Calculated properties

| formula | space group | case | theory | remark | result |
|---|---|---|---|---|---|
| Ba4SeTe3 | Pmmm | neutral Ba vacancy (site 1 of 3), 32-atom cell, from the pure elements | PET-OMat-S (machine-learned potential) | - | defect formation enthalpy ΔHf 5.55 eV |
| cubic cadmium hexafluorozirconate(001) | Fm-3m | 4.2 Å film | GAM | doubtful: it includes the strain energy of another functional's geometry | E_surf 0.33 J m-2 |
| monoclinic Sn8Pt3Ni5 | C2/m | - | r2SCAN | - | density of states within about 0.4 eV of the Fermi energy 0.401 states/eV per atom; mixing energy relative to PtSn and NiSn in the P63/mmc structure -4.802 meV/atom |
| SrY3In4 | P4/mmm | neutral Sr-on-Y antisite (site 3 of 3), 32-atom cell | r2SCAN+SOC | - | density of states within about 0.4 eV of the Fermi energy 0.536 states/eV per atom |